Simulation summary

Compound, Space group, System, Theory, Remark, Result
gaseous TaF2⁺, -, "triplet, cation of: tantalum difluoride", ωB97X-D3(BJ), -, mode 1 harmonic frequency (3 modes sorted low to high) 151 1/cm; mode 2 harmonic frequency (3 modes sorted low to high) 759 1/cm; mode 3 harmonic frequency (3 modes sorted low to high) 779 1/cm
amorphous form of InGaZnO₄, -, "O atom (bonded to 2 In and 2 Zn at 1.96 to 2.49 Å), quenched structure 3, no defects", HSE06 on r2SCAN geometries, such values missed their lab check; a learned potential made the glass, ¹⁷O C_Q 4.07 MHz
polar orthorhombic (Pca21) ZrO2 with Te on 12.5% of the cation sites, -, "stress-free, one quasi-random Zr28Te4O64 cell, uniform polarization reversal with the polar and spacer layers swapping roles", DFT (LDA), the same calculation in r2SCAN+rVV10 missed its lab check; real films switch at far lower fields, "intrinsic coercive field from max. dE/dP along the path, forward switching 22.4 MV/cm; intrinsic coercive field from max. dE/dP along the path, backward switching 19.1 MV/cm"
diamond cubic Si, Fd-3m, cerium at a substitutional site (Ce_Si), r2SCAN with HSE06 band edges, "not converged with the cell's size; a charge may not be stable; unreliable, as a larger cell changes the relaxation energy greatly; not checked against measurements", average phonon energy ⟨ħω⟩ for hole trapping at a defect of charge 0 9 meV
F-43m phase of InP with C-for-P substitution at 6.25% of the P positions (doping level 1.2×10²¹ cm⁻³), -, "non-SOC calculation, ordered array of charge-neutral dopants, undoped r2SCAN+rVV10 cell parameters", TASK on r2SCAN geometries, the same calculation in HSE06 missed its lab check, calculated ΔEg on doping (host-like band edges) -0.262 eV
reaction Ta((CH3)3CN)(CH3NCH2)(N(CH3)2)2* → Ta((CH3)3CN)(N(CH3)2)2* + CH3NCH2* on Al-terminated Al3Ta(110), -, -, RPBE//rev-vdW-DF2, this method puts whole depositions too far uphill, reaction energy with each species adsorbed separately -0.08 eV
amorphous oxide with a metal composition of In:Ga:Zn = 1:3:6, -, "O atom (bonded to 1 Ga and 2 Zn at 1.80 to 1.93 Å), quenched structure 4, no defects", LAK on r2SCAN geometries, such values missed their lab check; a learned potential made the glass, ¹⁷O C_Q 4.68 MHz
the reaction Ti(CH3CH(CH3)O)3(NH3)* → Ti(CH3CH(CH3)O)3(NH2)* + H* on N/Ti-terminated TiN(100), -, -, rev-vdW-DF2, -, "transition-state N–H bond length for the bond being broken 1.34 Å; magnitude of the imaginary vibrational wavenumber at the saddle point, slab kept rigid 1386 1/cm; net Bader charge of the adsorbate at the transition state -0.33 e; ΔE_ZPE‡ for the forward reaction -0.13 eV"
NiSi2, Fm-3m, "free-standing 4.04 nm thick (111) film, 39 atomic layers, both faces Si-terminated and cut 0.78 Å above the next Ni layer", DFT-r2SCAN, not checked against measurements, per-atom excess energy E_exc vs. bulk (0 K) 0.046 eV per atom; excess energy normalized by the nominal surface area at 0 K 1.14 J/m²
amorphous In-Ga-Zn oxide (In:Ga:Zn = 1:3:2), -, "Ga atom (bonded to 5 O; 2.57 Å from the defect) at interstitial H (charge -1; as H on metal; nearest metals Zn at 1.9 Å, In at 1.9 Å, Ga at 2.6 Å, In at 2.8 Å and Zn at 2.8 Å)", HSE06 on r2SCAN geometries, such values missed their lab check; a learned potential made the glass; usually not the lowest form at this charge; includes a lasting rearrangement of the glass, ⁷¹Ga quadrupolar coupling constant C_Q -14.3 MHz
L12 Al3Sc, Pm-3m, Zn on Al's site, DFT-r2SCAN, not checked against measurements, "relaxation volume -1.2 Å3; (dE_f/dε_∥)_min over orientations, (001) biaxial strain, tension positive 6 meV/%; max. slope of formation energy vs. (001) in-plane biaxial tensile strain across orientational variants of the defect 13 meV/%; dE_f/dε for uniaxial stress ∥ [100] (ε > 0 in tension, min. over orientations) 3 meV/%; dE_f/dε for uniaxial stress ∥ [100] (ε > 0 in tension, max. over orientations) 8 meV/%"
beta-Ga2O3, C2/m, "vacancy of Ga, charge +2, spin 3/2, on the Ga site with 4 O at a mean 1.84 Å, about C1 symmetry, nucleus: O with 2 Ga at 1.98 to 2.00 Å, with the most spin", r2SCAN on HSE06 geometries, "a lower, rearranged state exists; the state is in doubt; the ground state is unsure", electric quadrupole interaction constant eQV_zz/h of O-17 -14.4 MHz; spin-up minus spin-down electron count in the atom's Voronoi cell 0.921 electrons
bare Cu(111), -, "C atom (in C2H6N; bonded to 3 H and N; one of 2 alike) of the adsorbed product of the step Ti(NMe2)4 → Ti(NMe2)3* + NMe2*, coverage 1.14 per nm²", PBEsol ΔSCF on r2SCAN+rVV10 geometries, "its lab check passed, but had no case like this; the product may have lower forms", C 1s XPS peak position on a Fermi-referenced binding-energy scale calibrated with one measured line 285.09 eV
monoclinic (P21/c) HfO2 with Er on 6.25% of the cation sites and compensating vacancies on 1.56% of the O sites, -, "clamped to the polar phase's (111) plane at -2% biaxial strain, in its own lowest orientation, one quasi-random Hf30Er2O63 cell", r2SCAN+rVV10, not checked against measurements; the monoclinic phase is strongly distorted, "εr^S (static, mean) 21.0; static relative permittivity perpendicular to the film, strain fixed, long axis ~55° and twofold axis ~55° from the normal, normal in its acute angle 21.3; mean optical dielectric constant 4.54; lowest principal static dielectric constant at constant strain 16.2; middle eigenvalue of the static dielectric tensor at fixed strain 20.4; largest principal static dielectric constant at fixed strain 26.2"
amorphous InGaO_x (In/Ga = 3/1), -, "O atom (bonded to 3 In at 2.02 to 2.07 Å), quenched structure 4, no defects", HSE06 on r2SCAN geometries, such values missed their lab check; a learned potential made the glass, ¹⁷O C_Q 6.22 MHz
amorphous HfO₂ surface with an OH density of 6.7 nm⁻², -, "reaction O-H* + HfCp2Me2 → O-Hf(C5H5)Me2* + CpH (HfCp2Me2 = bis(cyclopentadienyl)dimethylhafnium) at a full inhibitor layer of aniline (bound by aniline + OH* → C6H6N* + H2O; 4.2 per nm²), less one molecule per cell,, slab cell with a surface area of 1.19 nm²", r2SCAN+rVV10, "not checked against measurements; a surface atom is drawn up, over an unknown barrier; one patch of a glass that a learned potential made", "reaction energy before product desorption, relative to the separated reactants 0.99 eV; reaction energy between isolated reactants and isolated products 1.02 eV"